Within PBEsol, NiFe$_2$W [P4/mmm] ((001)-plane biaxial strain: -1.6%) is found to have an atomic volume of 11.3 Å3/atom.
Within LDA, BiTeSe3 [P21/m] is found to have an electronic density of states near the Fermi level (within about 0.2 eV) of 0.389 states/eV per atom.
VZr$_2$HfN$_4$ [C2] was studied in PBEsol, where its formation energy per atom equals -1.66 eV per atom.
Within rVV10, Sn$_2$NbS$_6$ [C2/m] (at the lattice parameters of VSn$_2$S$_6$) is found to have an electronic density of states near the Fermi level (within about 0.2 eV) of 0.271 states/eV per atom, a G$_{Hill}$ of 24.97 GPa, a VRH Young's modulus of 63.78 GPa and a VRH Poisson's ratio of 0.277.
Within r2SCAN, YSc2AlN4 [Pmmm] is found to have a lowest q = 0 optical phonon frequency ν$_{opt}$ (minus sign if imaginary) of -201.8 cm⁻¹.
Ni$_6$FeGe [P4/mmm] (+0.8% [001] uniaxial strain) was studied in PBEsol, where its lattice parameter along the a axis equals 3.504 Å, its c lattice constant equals 7.055 Å, its mass density equals 9.216 g/cm3, its avg. NN distance r$_{NN}$ equals 2.467 Å, its distance from germanium to the closest atom in its first coordination shell equals 2.478 Å and its longest Ge–neighbour distance in the first coordination sphere equals 2.508 Å.
Within optB88-vdW, Bi$_2$In [P6/mmm] (remark: doubtful) is found to have a mean carrier speed at the Fermi energy of 10.08 10⁵ m/s.
Within PBEsol, Al$_3$CuP$_2$S$_2$ [P$\bar{4}$m2] (remark: doubtful) is found to have a CBM effective mass of 0.40 m0.
FeSi$_2$ [Fm$\bar{3}$m] (+1.5% (111) biaxial strain, out-of-plane dimension fixed) was studied in r2SCAN, where its avg. NN distance r$_{NN}$ equals 2.334 Å, its distance from iron to the closest atom in its first coordination shell equals 2.334 Å and its longest Fe–neighbour distance in the first coordination sphere equals 2.338 Å.
In$_4$SiO$_8$ [C2/m] was studied in r2SCAN, where its distance from silicon to the closest atom in its first coordination shell equals 1.688 Å and its longest Si–neighbour distance in the first coordination sphere equals 1.688 Å.
CuBa$_2$LiSb$_2$ [P$\bar{6}$m2] was studied in PET-OMat-S (machine-learned potential), where its G$_{Hill}$ equals 25.12 GPa, its VRH Young's modulus equals 61.38 GPa, its C11 equals 76.46 GPa, its C12 equals 19.62 GPa, its C13 equals 21.76 GPa and its C33 equals 54.82 GPa.
ZnLiCsS$_2$ [I$\bar{4}$m2] was studied in PBEsol, where its mass density equals 4.020 g/cm3, its avg. NN distance r$_{NN}$ equals 2.624 Å, its lattice parameter along the a axis equals 4.002 Å, its c lattice constant equals 13.90 Å and its Cs-site bond length averaged over the 20 nearest neighbours equals 3.830 Å.